Calculated properties

When a surface Ru atom (bonded to H and 9 Ru; level with the adsorbate-free surface's top heavy atom) beside the adsorbed product of the step SiMe3* → SiMe2* + Me* (earlier: SiMe3(NMe2) dissociates at its bond to NMe2) on adsorbate-free Ru(0001) (surface coverage 0.99 nm⁻²) is calculated with RPBE ΔSCF on r2SCAN+rVV10 geometries (remark: its lab check passed, but had no case like this; the product may have lower forms), the Ru 3d5/2 binding energy (referenced to the Fermi level, calibrated to one measured line) is 279.62 eV and the binding energy offset of the ruthenium 3d5/2 photoemission peak from the substrate's own peak is -0.38 eV.